Computed values

We ran TASK on interstitial H near the interface of amorphous HfO2 on monolayer WS2 (5.6 Å into the amorphous HfO2 from interface 2, bonded to 1 O at charge +1, bonded to 3 Hf at charge -1) (remark: one site in one model; a metastable level in HSE06; the H stays a proton, with its electrons on the stack's own atoms; the same calculation in HSE06 missed its lab check) and found that its transition level above valence band of monolayer WS2 (0/-1) is 0.38 eV.